r²SCAN+SOC run on Ba3CaTi4O10 in I4/mmm, on the lattice of Ba3EuTi4O10 (remark: doubtful: the cells may be in different spin or electronic states, so their differences needn't come from the stated change) finished: D(E) averaged from about 0.4 eV below to about 0.4 eV above E_F = 0.349 states/eV per atom
r2SCAN meta-GGA run on Y8P4TeSe3 in Imm2, pressure: 0.5 GPa finished: D(E) averaged from about 0.4 eV below to about 0.4 eV above E_F = 0.354 states/eV per atom
DFT (PBEsol) run on LuB12 in Fm-3m, with the lattice vectors of NpB12 (remark: doubtful) finished: D(E) averaged from about 0.4 eV below to about 0.4 eV above E_F = 0.074 states/eV per atom
HSEsol run on AgCu2Al3In in Amm2 finished: D(E) averaged from about 0.4 eV below to about 0.4 eV above E_F = 0.302 states/eV per atom
r2SCAN meta-GGA run on Sr2Fe2O5 in Pbcm, [010] axis strained uniaxially by +1.6% finished: D(E) averaged from about 0.4 eV below to about 0.4 eV above E_F = 0.186 states/eV per atom, spin polarization P close to the Fermi level = -71.68 %, highest spin moment of any atom = 3.884 Bohr magnetons, E(ε) − E(0) = 0.475 meV per atom, axial stress under uniaxial loading (tensile positive) = 0.724 GPa [measured: unstrained Sr2Fe2O5 (Pnma): ordered moment = 4.5 μB (for Fe, 77 K)]
DFT (PBEsol) run on Zr8Ir5RhPd2 in Cm, with the lattice vectors of Zr8Ir5RhCo2 finished: D(E) averaged from about 0.4 eV below to about 0.4 eV above E_F = 0.666 states/eV per atom
DFT (PBEsol) run on MnAl12 in Im-3, [111] axis strained uniaxially by +0.75% finished: D(E) averaged from about 0.4 eV below to about 0.4 eV above E_F = 0.300 states/eV per atom, E(ε) − E(0) = 0.496 meV per atom, axial stress under uniaxial loading (tensile positive) = 1.312 GPa
HSE06+D3(BJ) run on WMo2TiSe8 in P3m1, [11-20] axis strained uniaxially by +3.6% finished: D(E) averaged from about 0.4 eV below to about 0.4 eV above E_F = 0.084 states/eV per atom, E(ε) − E(0) = 13.05 meV per atom, axial stress under uniaxial loading (tensile positive) = 5.833 GPa
BEEF-vdW run on Sc4ZrS in C2/c finished: D(E) averaged from about 0.4 eV below to about 0.4 eV above E_F = 1.083 states/eV per atom
HSE06 hybrid DFT run on CrTi2NbN4 in Cm, ++− spin pattern finished: D(E) averaged from about 0.4 eV below to about 0.4 eV above E_F = 0.277 states/eV per atom, spin polarization P close to the Fermi level = 0.21 %, highest spin moment of any atom = 2.312 Bohr magnetons
TASK run on Sr2ZrBiO6 in P21/c finished: D(E) averaged from about 0.4 eV below to about 0.4 eV above E_F = 0.201 states/eV per atom
DFT-LDA run on RuCo3Si8 in Cmmm finished: D(E) averaged from about 0.4 eV below to about 0.4 eV above E_F = 0.413 states/eV per atom
BLYP run on Au2B in Pnnm, at 4 GPa finished: D(E) averaged from about 0.4 eV below to about 0.4 eV above E_F = 0.311 states/eV per atom
r2SCAN meta-GGA run on PdAgCuO4 in Imma, +0.5% (001) biaxial strain finished: D(E) averaged from about 0.4 eV below to about 0.4 eV above E_F = 0.440 states/eV per atom, E(ε) − E(0) = 0.177 meV per atom, mean in-plane normal stress in the tension-positive convention = 0.656 GPa
AM05 run on LaAu7O12 in Im-3, on the lattice of LaCu7O12 finished: D(E) averaged from about 0.4 eV below to about 0.4 eV above E_F = 0.236 states/eV per atom
HSE06 hybrid DFT run on PdNi12Ag3 in P4/mmm (remark: doubtful: the cells may be in different spin or electronic states, so their differences needn't come from the stated change) finished: D(E) averaged from about 0.4 eV below to about 0.4 eV above E_F = 0.389 states/eV per atom, spin polarization P close to the Fermi level = -43.47 %, highest spin moment of any atom = 1.034 Bohr magnetons
r2SCAN meta-GGA run on La2Pt8P in Amm2, +2.4% uniaxial strain along [100], other dimensions held finished: D(E) averaged from about 0.4 eV below to about 0.4 eV above E_F = 0.445 states/eV per atom, E(ε) − E(0) = 8.955 meV per atom, axial stress under uniaxial loading (tensile positive) = 6.231 GPa
optB88-vdW run on Sn7Ge4Si in P3m1 finished: D(E) averaged from about 0.4 eV below to about 0.4 eV above E_F = 0.129 states/eV per atom
rev-vdW-DF2 run on TiNb3S8 in P-3m1, -2% (0001) biaxial strain finished: D(E) averaged from about 0.4 eV below to about 0.4 eV above E_F = 0.462 states/eV per atom, E(ε) − E(0) = 10.30 meV per atom, mean in-plane normal stress in the tension-positive convention = -4.251 GPa
r2SCAN meta-GGA run on GaMnIr2 in P4/mmm, ++− spin pattern finished: D(E) averaged from about 0.4 eV below to about 0.4 eV above E_F = 0.385 states/eV per atom, spin polarization P close to the Fermi level = 29.79 %, highest spin moment of any atom = 3.801 Bohr magnetons, energy relative to the ferromagnetically initialized state = -11.43 meV per Mn atom
DFT (PBEsol) run on CsRbF4 in Cmmm finished: D(E) averaged from about 0.4 eV below to about 0.4 eV above E_F = 0.636 states/eV per atom
HSE06 hybrid DFT run on PuGa3 in Pm-3m finished: D(E) averaged from about 0.4 eV below to about 0.4 eV above E_F = 0.582 states/eV per atom, highest spin moment of any atom = 5.230 Bohr magnetons
DFT (PBEsol) run on C14 TaCo2 in P63/mmc, [11-20] axis strained uniaxially by +3% finished: D(E) averaged from about 0.4 eV below to about 0.4 eV above E_F = 1.445 states/eV per atom, E(ε) − E(0) = 11.64 meV per atom, axial stress under uniaxial loading (tensile positive) = 10.02 GPa
DFT (PBEsol) run on Sc3YN2 in P63/mmc, at 2 GPa finished: D(E) averaged from about 0.4 eV below to about 0.4 eV above E_F = 0.693 states/eV per atom